DFT results

Compound & Symmetry & Functional & Ti 3d PDOS per atom integrated over occupied states & Occupied Ti 3d band center relative to the Fermi level [eV] & Ni 3d PDOS per atom integrated over occupied states & Occupied Ni 3d band center relative to the Fermi level [eV] & Pt 5d PDOS per atom integrated over occupied states & Occupied Pt 5d band center relative to the Fermi level [eV] \\
\hline
Ti3Ni2Pt & P2/m & DFT (r2SCAN) & 2.9 & -2.12 & 8.8 & -2.39 & 8.9 & -4.51 \\